{"compound": "Y2ZnSe4 spinel", "system": "selenium self-interstitial", "method": "r2SCAN+rVV10 with HSE06 band edges", "(2+/+) charge transition level above the VBM [eV]": 0.21, "(2+/+) charge transition level below the CBM [eV]": 0.84, "(+/0) charge transition level above the VBM [eV]": 0.36, "(+/0) charge transition level below the CBM [eV]": 0.70}
{"compound": "BiZr2O2", "space_group": "I4/mmm", "system": "(103) surface, ending in O over Zr", "method": "r2SCAN", "Δz of surface O (positive away from the slab center) [Å]": -0.13}
{"compound": "Hf3TiO8", "space_group": "#2", "method": "r2SCAN", "enthalpy of formation [eV/atom]": -3.7}
{"compound": "M-type LuTaO4", "space_group": "C2/c", "method": "r2SCAN", "E_coh with spin-orbit coupling [eV/atom]": 7.36}
{"compound": "BiPd2O4", "space_group": "P-1", "system": "(01-1) surface, ending in O over O and 3 Pd", "method": "r2SCAN", "E_vac − EF [eV]": 6.1}
{"compound": "ZnRhF5", "space_group": "#15", "system": "dysprosium incorporated on the zinc sublattice", "method": "r2SCAN with HSE06 band edges", "remark": "further charges may be stable; 4f levels left out", "(+/0) charge transition level above the VBM [eV]": 2.04, "(+/0) charge transition level below the CBM [eV]": 1.19}
{"compound": "Ti2AlC", "space_group": "#166", "method": "r2SCAN", "dNN(Ti–C) [Å]": 2.10, "dNN(Ti–Al) [Å]": 2.90}
{"compound": "alpha-Ga4GeO8", "space_group": "C2/m", "system": "interstitial Ga", "method": "r2SCAN with HSE06 band edges", "remark": "further charges may be stable", "(3+/+) charge transition level above the VBM [eV]": 2.91, "(3+/+) charge transition level below the CBM [eV]": 1.34}
{"compound": "Mg2B25", "space_group": "#118", "system": "(110) surface, outermost layer 0.5 B (out of MgB2), subsurface 2 B", "method": "r2SCAN", "E_vac − EF [eV]": 4.8}
{"compound": "CsSmZnTe3", "space_group": "#63", "system": "(010) surface, outermost layer Cs, subsurface 2 Te, from the bulk band edges", "method": "HSE06", "remark": "4f levels left out", "E_vac − E_CBM [eV]": 1.2}
{"compound": "Ho2Ni2Pb", "space_group": "Cmmm", "system": "(110) surface, ending in Ho over Ni", "method": "r2SCAN", "Δz of surface Ho (positive away from the slab center) [Å]": -0.21}
{"compound": "ZrO2", "space_group": "P42/nmc", "system": "interstitial Mg", "method": "r2SCAN with HSE06 band edges", "remark": "further charges may be stable", "luminescence band width at 300 K for capture of a hole by the defect with charge +1 [eV]": 0.63}
{"compound": "InGa2Sb3", "space_group": "#9", "system": "antimony vacancy, 4a position (0.37, 0.41, 0.11), optimal growth conditions for forming this defect", "method": "r2SCAN+rVV10 with HSE06 band edges", "remark": "further charges may be stable", "defect formation energy with EF halfway between the VBM and CBM [eV]": 2.12}
{"compound": "BaCaMgAsP", "space_group": "#36", "system": "lanthanum incorporated on the barium sublattice", "method": "r2SCAN+rVV10 with HSE06 band edges", "remark": "further charges may be stable", "(+/0) charge transition level above the VBM [eV]": 1.29, "(+/0) charge transition level below the CBM [eV]": 0.02}
{"compound": "Y3Ge4", "space_group": "Cmcm", "system": "(010) surface, ending in half a plane of Ge over Y", "method": "r2SCAN", "E_vac − EF [eV]": 3.2}
{"compound": "Si2N2O", "space_group": "#36", "system": "hydrogen interstitial next to boron incorporated on the silicon sublattice", "method": "HSE06", "remark": "B_Si–H_i(-2) is lower with its parts further apart", "binding energy Eb (energy cost of separating the pair) for B_Si′ + H_i′ ⇌ (B_Si–H_i)′′ [eV]": -0.68}